{"compound": "SrS3", "space_group": "P-421m, no. 113", "method": "optB88-vdW", "heat of formation [eV per atom]": -1.27}
{"compound": "Ti8Fe3Ni", "space_group": "P422", "system": "on the lattice of Zr8Fe3Ni", "method": "HSEsol", "calculated band gap [eV]": 0.00}
{"compound": "Ni6SiSb", "space_group": "P4/mmm", "method": "HSE06", "B_0 [GPa]": 207}
{"compound": "Ca2MgN2", "space_group": "C2/m, no. 12", "system": "-0.5% (001) biaxial strain", "method": "r²SCAN+D3(BJ)-ATM", "total energy per atom referenced to zero strain [meV atom⁻¹]": 0.440, "average in-plane normal stress (+ tensile, − compressive) [GPa]": -0.832}